Task: estimate the DFT (PBEsol) result for Ir2Ni in Immm.
Answer: phonon-limited resistivity at 300 K 10.2 μΩ cm

Task: estimate the GFN1-xTB (tight binding) result for Si4CGe3 in P3m1.
Answer: volume 19.9 Å³ per atom